a single gas-phase pair of neutral Zn and Lu atoms (lowest electronic state found, head-on collision, by centre-of-mass energy) was studied in scalar-relativistic LDA (remark: not checked against measurements), where its distance of closest approach (at 1000 eV) equals 0.649 Å and its distance of closest approach (at 3000 eV) equals 0.474 Å.
a single gas-phase pair of neutral He and Pt atoms (lowest electronic state found, head-on collision, by centre-of-mass energy) was studied in scalar-relativistic ωB97M-V (remark: not checked against measurements), where its distance of closest approach (at 300 eV) equals 0.4756 Å, its distance of closest approach (at 1000 eV) equals 0.3029 Å and its distance of closest approach (at 3000 eV) equals 0.1854 Å.
an isolated pair of neutral Sn and Lu atoms (lowest electronic state found, head-on collision, by centre-of-mass energy) was studied in scalar-relativistic r²SCAN (remark: not checked against measurements), where its distance of closest approach (at 1000 eV) equals 0.731 Å and its distance of closest approach (at 3000 eV) equals 0.538 Å.
Within scalar-relativistic Hartree-Fock, a single gas-phase pair of neutral Na and Se atoms (lowest electronic state found, head-on collision, by centre-of-mass energy) (remark: not checked against measurements) is found to have a distance of closest approach (at 1000 eV) of 0.4545 Å and a distance of closest approach (at 3000 eV) of 0.2994 Å.
a single gas-phase pair of neutral Be and Xe atoms (lowest electronic state found, head-on collision, by centre-of-mass energy) was studied in scalar-relativistic CCSD(T) (remark: not checked against measurements), where its distance of closest approach (at 1000 eV) equals 0.3823 Å and its distance of closest approach (at 3000 eV) equals 0.2369 Å.
a single gas-phase pair of neutral Zr and Xe atoms (lowest electronic state found, head-on collision, by centre-of-mass energy) was studied in scalar-relativistic PBE0 (remark: not checked against measurements), where its distance of closest approach (at 1 eV) equals 2.487 Å, its distance of closest approach (at 3 eV) equals 2.241 Å, its distance of closest approach (at 10 eV) equals 1.923 Å, its distance of closest approach (at 30 eV) equals 1.615 Å, its distance of closest approach (at 100 eV) equals 1.277 Å and its distance of closest approach (at 300 eV) equals 0.977 Å.
a single gas-phase pair of neutral Ag and La atoms (lowest electronic state found, head-on collision, by centre-of-mass energy) was studied in scalar-relativistic CCSD(T) (remark: not checked against measurements), where its distance of closest approach (at 1 eV) equals 2.148 Å, its distance of closest approach (at 3 eV) equals 2.010 Å, its distance of closest approach (at 100 eV) equals 1.221 Å, its distance of closest approach (at 300 eV) equals 0.983 Å and its distance of closest approach (at 1000 eV) equals 0.728 Å.
an isolated pair of neutral Se and Pd atoms (lowest electronic state found, head-on collision, by centre-of-mass energy) was studied in scalar-relativistic CCSD(T) (remark: not checked against measurements), where its distance of closest approach (at 1 eV) equals 1.774 Å, its distance of closest approach (at 3 eV) equals 1.699 Å, its distance of closest approach (at 10 eV) equals 1.550 Å, its distance of closest approach (at 30 eV) equals 1.355 Å, its distance of closest approach (at 100 eV) equals 1.114 Å and its distance of closest approach (at 300 eV) equals 0.888 Å.
a single gas-phase pair of neutral Rb and I atoms (lowest electronic state found, head-on collision, by centre-of-mass energy) was studied in scalar-relativistic PBE0 (remark: not checked against measurements), where its distance of closest approach (at 1000 eV) equals 0.698 Å and its distance of closest approach (at 3000 eV) equals 0.4897 Å.
Within scalar-relativistic LDA, a single gas-phase pair of neutral P and Re atoms (lowest electronic state found, head-on collision, by centre-of-mass energy) (remark: not checked against measurements) is found to have a distance of closest approach (at 1000 eV) of 0.573 Å and a distance of closest approach (at 3000 eV) of 0.4037 Å.
a single gas-phase pair of neutral Ca and Zn atoms (lowest electronic state found, head-on collision, by centre-of-mass energy) was studied in scalar-relativistic PBE0 (remark: not checked against measurements), where its distance of closest approach (at 1 eV) equals 2.497 Å, its distance of closest approach (at 3 eV) equals 2.065 Å, its distance of closest approach (at 10 eV) equals 1.606 Å, its distance of closest approach (at 30 eV) equals 1.270 Å, its distance of closest approach (at 100 eV) equals 0.967 Å and its distance of closest approach (at 300 eV) equals 0.721 Å.
Within scalar-relativistic LDA, a single gas-phase pair of neutral Ne and Ba atoms (lowest electronic state found, head-on collision, by centre-of-mass energy) (remark: not checked against measurements) is found to have a distance of closest approach (at 1 eV) of 2.133 Å, a distance of closest approach (at 3 eV) of 1.880 Å, a distance of closest approach (at 10 eV) of 1.577 Å, a distance of closest approach (at 30 eV) of 1.276 Å, a distance of closest approach (at 100 eV) of 0.977 Å and a distance of closest approach (at 300 eV) of 0.748 Å.
an isolated pair of neutral Mg and Sr atoms (lowest electronic state found, head-on collision, by centre-of-mass energy) was studied in scalar-relativistic Hartree-Fock (remark: not checked against measurements), where its distance of closest approach (at 1 eV) equals 2.990 Å, its distance of closest approach (at 3 eV) equals 2.359 Å, its distance of closest approach (at 10 eV) equals 1.759 Å, its distance of closest approach (at 30 eV) equals 1.371 Å, its distance of closest approach (at 100 eV) equals 1.002 Å and its distance of closest approach (at 300 eV) equals 0.719 Å.
a single gas-phase pair of neutral V and Ga atoms (lowest electronic state found, head-on collision, by centre-of-mass energy) was studied in scalar-relativistic ωB97M-V (remark: not checked against measurements), where its distance of closest approach (at 1 eV) equals 1.915 Å, its distance of closest approach (at 3 eV) equals 1.772 Å, its distance of closest approach (at 10 eV) equals 1.524 Å, its distance of closest approach (at 30 eV) equals 1.262 Å, its distance of closest approach (at 100 eV) equals 0.990 Å and its distance of closest approach (at 300 eV) equals 0.746 Å.
Within scalar-relativistic PBE0, a single gas-phase pair of neutral Mg and Ar atoms (lowest electronic state found, head-on collision, by centre-of-mass energy) (remark: not checked against measurements) is found to have a distance of closest approach (at 1 eV) of 2.305 Å, a distance of closest approach (at 3 eV) of 1.888 Å, a distance of closest approach (at 10 eV) of 1.528 Å, a distance of closest approach (at 30 eV) of 1.233 Å, a distance of closest approach (at 100 eV) of 0.883 Å and a distance of closest approach (at 300 eV) of 0.620 Å.
Within scalar-relativistic MP2, a single gas-phase pair of neutral Se and Lu atoms (lowest electronic state found, head-on collision, by centre-of-mass energy) (remark: not checked against measurements) is found to have a distance of closest approach (at 1000 eV) of 0.669 Å.
Within scalar-relativistic Hartree-Fock, a single gas-phase pair of neutral Cl and K atoms (lowest electronic state found, head-on collision, by centre-of-mass energy) (remark: not checked against measurements) is found to have a distance of closest approach (at 1000 eV) of 0.4542 Å and a distance of closest approach (at 3000 eV) of 0.2931 Å.
a single gas-phase pair of neutral Lu and W atoms (lowest electronic state found, head-on collision, by centre-of-mass energy) was studied in scalar-relativistic PBE0 (remark: not checked against measurements), where its distance of closest approach (at 300 eV) equals 0.969 Å, its distance of closest approach (at 1000 eV) equals 0.749 Å and its distance of closest approach (at 3000 eV) equals 0.572 Å.
Within scalar-relativistic ωB97M-V, an isolated pair of neutral K and In atoms (lowest electronic state found, head-on collision, by centre-of-mass energy) (remark: not checked against measurements) is found to have a distance of closest approach (at 1000 eV) of 0.595 Å and a distance of closest approach (at 3000 eV) of 0.4029 Å.
a single gas-phase pair of neutral S and Sr atoms (lowest electronic state found, head-on collision, by centre-of-mass energy) was studied in scalar-relativistic r²SCAN (remark: not checked against measurements), where its distance of closest approach (at 1000 eV) equals 0.529 Å and its distance of closest approach (at 3000 eV) equals 0.3537 Å.
Within scalar-relativistic MP2, a single gas-phase pair of neutral Sr and Rh atoms (lowest electronic state found, head-on collision, by centre-of-mass energy) (remark: not checked against measurements; less sure, as one determinant describes the pair poorly; far from CCSD(T), as second order isn't enough) is found to have a distance of closest approach (at 1 eV) of 1.731 Å and a distance of closest approach (at 3 eV) of 1.665 Å.
Within scalar-relativistic Hartree-Fock, a single gas-phase pair of neutral Xe and W atoms (lowest electronic state found, head-on collision, by centre-of-mass energy) (remark: not checked against measurements; lacks spin-orbit coupling, which matters here) is found to have a distance of closest approach (at 1 eV) of 2.705 Å, a distance of closest approach (at 3 eV) of 2.323 Å, a distance of closest approach (at 10 eV) of 1.963 Å, a distance of closest approach (at 30 eV) of 1.641 Å and a distance of closest approach (at 100 eV) of 1.308 Å.
a single gas-phase pair of neutral Ag and Os atoms (lowest electronic state found, head-on collision, by centre-of-mass energy) was studied in scalar-relativistic r²SCAN (remark: not checked against measurements; lacks spin-orbit coupling, which matters here), where its distance of closest approach (at 1 eV) equals 2.026 Å, its distance of closest approach (at 3 eV) equals 1.914 Å, its distance of closest approach (at 10 eV) equals 1.714 Å, its distance of closest approach (at 30 eV) equals 1.475 Å and its distance of closest approach (at 100 eV) equals 1.206 Å.
Within scalar-relativistic CCSD(T), a single gas-phase pair of neutral P and Ar atoms (lowest electronic state found, head-on collision, by centre-of-mass energy) (remark: not checked against measurements) is found to have a distance of closest approach (at 1 eV) of 2.478 Å, a distance of closest approach (at 3 eV) of 1.956 Å, a distance of closest approach (at 10 eV) of 1.521 Å, a distance of closest approach (at 30 eV) of 1.241 Å, a distance of closest approach (at 100 eV) of 0.955 Å and a distance of closest approach (at 300 eV) of 0.669 Å.